{"compound": "short-circuited SrRuO3/PbTiO3/SrRuO3 (001) capacitor with a tetragonal P4mm film and SrO-terminated electrodes", "system": "17 cation planes thick, ending in TiO2, cubic perovskite SrRuO3 strained to fit the film, abrupt single-domain model, with Sn in place of all the outermost cations at its top interface", "method": "RPBE on r2SCAN+rVV10 geometries", "remark": "not checked against measurements; sensitive to spin; a band edge is near the Fermi level in r2SCAN+rVV10, so carriers may spill into the film; carriers spilled into the film in r2SCAN+rVV10, so barriers and fields reflect a pinned band edge, not the interface; such voltages were far off in lab checks, mostly with the wrong sign", "Vbi at D = 0 (top electron barrier minus bottom) [V]": -0.22}